LDA predicts that MnCoSn in P6<sub>3</sub>/mmc has a calculated VBM–CBM gap of 0.0 eV. PBEsol gives a 2D sheet of PdPtSe<sub>2</sub>S<sub>2</sub> a calculated VBM–CBM gap of 1.2 eV. r2SCAN gives Sr2HfSnO6 in P4/mmm a calculated VBM–CBM gap of 3.5 eV. r2SCAN predicts that In3GaN4 in Pm (-0.75% biaxial strain in the (001) plane) has a calculated VBM–CBM gap of 0.2 eV. PBEsol predicts that Fe<sub>2</sub>Si<sub>5</sub> in P4/mmm (+3% (001) biaxial strain) has a calculated VBM–CBM gap of 0.0 eV. PBEsol predicts that TaZrSe<sub>4</sub> in P2/m has a calculated VBM–CBM gap of 0.0 eV. TPSS gives W<sub>2</sub>PtSi<sub>3</sub> in Cm a calculated VBM–CBM gap of 0.0 eV. HSE06@PBE gives In2AlGaO6 in Cm a calculated VBM–CBM gap of 3.8 eV. GLLB-SC predicts that GeSi5 in C2/m has a calculated VBM–CBM gap of 1.0 eV. Experimentally, Si3N4 (amorphous) at ambient pressure has a band gap of 5.0 eV (approximate value). PBE0@PBE predicts that willemite-II Si<sub>3</sub>N<sub>4</sub> in I-43d (under 16 GPa) has a calculated VBM–CBM gap of 6.3 eV. r2SCAN gives KBaI<sub>3</sub> in P4/mbm a calculated VBM–CBM gap of 3.9 eV. Measurements on Ag (Fm-3m) at ambient pressure find a band gap of 0 eV (a metal, no gap). LDA gives face-centered cubic Ag (under 3 GPa) a calculated VBM–CBM gap of 0.0 eV.